Computed values

Task: estimate the r²SCAN result for BaPrNpO6 (P-31c).
Answer: electron DOS mass mde 43 m₀, 300 K effective density of conduction-band states NC 7e+21 cm^-3, CB1–CB2 separation 0.00 eV, hole mass 4.2 m₀, valence-band density-of-states effective mass 7.4 m₀ and effective density of states for holes at T = 300 K 5e+20 cm^-3

Task: estimate the r²SCAN result for CrNpOS₂ (C2/m, monoclinic).
Answer: 3d orbital population per Cr atom (occupied states) 4.5, normalized first moment of the occupied Cr 3d projected density of states about EF -3.22 eV, 6d orbital population per Np atom (occupied states) 1.4, normalized first moment of the occupied Np 6d projected density of states about EF -4.79 eV, 5f orbital population per Np atom (occupied states) 4.1 and normalized first moment of the occupied Np 5f projected density of states about EF -0.60 eV

Q: What does r²SCAN give for SmCuSb2 (P4/nmm)?
A: The avg. Bader vol. (Sm) is 19.5 Å³, the avg. Bader vol. (Cu) is 15.0 Å³ and the avg. Bader vol. (Sb) is 29.8 Å³.

Q: What does r2SCAN+rVV10 give for Y6AgTe5 (C2/m)?
A: The Drude plasma frequency is 2.24 eV, the root-mean-square Fermi velocity is 3.94 ×10⁵ m/s, the figure of merit ρ0λ is 41.1 ×10⁻¹⁶ Ω m², the minimum plasma energy ħω_p is 2.19 eV, the plasma frequency along the direction where it is highest is 2.30 eV and the product of resistivity and electron mean free path along the most favourable axis is 39.3 ×10⁻¹⁶ Ω m².

Q: What does r²SCAN give for AgRhO2 (P63/mmc)?
A: The absolute value of the nuclear quadrupole coupling constant of oxygen is 0.772 MHz and the highest NQR transition frequency for O is 0.232 MHz.

Q: What does HSE06 give for FeLiO₉P₃ (P2₁2₁2₁, orthorhombic)?
A: The size of the largest magnetic moment inside any iron atomic sphere is 3.48 Bohr magnetons.

Task: estimate the r²SCAN result for PdSi₃Y₂ (P6/mmm, hexagonal).
Answer: partial DOS of Y 4d states at EF per eV and Y atom 0.62, partial DOS of Pd 4d states at EF per eV and Pd atom 0.16 and partial DOS of Si 3p states at EF per eV and Si atom 0.14

Task: estimate the r²SCAN result for ClLi₄N (R3̄m, rhombohedral).
Answer: bulk elastic modulus 43 GPa

Q: What does r²SCAN give for SrPt2Si2 (P4/nmm)?
A: The average partial charge on strontium by Bader partitioning is 1.40 e, the average partial charge on platinum by Bader partitioning is -1.48 e and the average partial charge on silicon by Bader partitioning is 0.78 e.

Task: estimate the r²SCAN result for Br₂CaO (Cm, monoclinic).
Answer: r²SCAN energy gap without spin-orbit interaction 2.47 eV

Q: What does HSE06 give for ZnGe2F6 (C2/c)?
A: The calculated bandgap is 5.4 eV.

Task: estimate the r2SCAN+rVV10 result for Br₂FK₃ (Pnma, orthorhombic).
Answer: avg. Bader vol. (K) 21.8 Å³, avg. Bader vol. (Br) 47.1 Å³ and avg. Bader vol. (F) 18.9 Å³